tetragonal CsO2 (space group I4/mmm), (100) surface, 4.5 Å film by r²SCAN => WF 3.73 eV
Sr2PH (space group P3m1) by PBE => atomic volume 30.0 Å3/atom
ordered ZnSe0.5S0.5 (space group P-4m2, #115) by HSE06@PBE => calculated electronic band gap 2.88 eV
RhCo2 (space group P-3m1, #164), (10-10) slab, 6.8 Å film by PET-OMat-S (machine-learned potential) => surface energy γ 2.29 J/m²